DFT results

When an In atom (neighbours O at 2.06, 2.07, 2.09, 2.18 and 2.46 Å; nearest metal In at 3.15 Å; 2.09 Å from the defect) at an O vacancy (charge +1; the missing O was bonded to 2 In and 1 Ga; nearest metals In at 2.0 Å, In at 2.1 Å, Ga at 2.3 Å, Ga at 3.5 Å and In at 3.8 Å) in a-InGaZnO4 (cooling rate 270 K/ps) is calculated with HSE06 on r²SCAN geometries (remark: not checked against measurements; a learned potential made the glass; this method's Ga and In couplings were 30 to 70% too small in two measured radicals; the isotropic part lacks core polarization; this form is never the stable one in HSE06), the A_iso(¹¹⁵In) is 225 MHz, the ¹¹⁵In HFCC (smallest-magnitude principal component) is 215 MHz, the principal hyperfine parameter A_ii of ¹¹⁵In (second largest in magnitude) is 215 MHz and the ¹¹⁵In A-tensor principal value (largest by absolute value) is 245 MHz.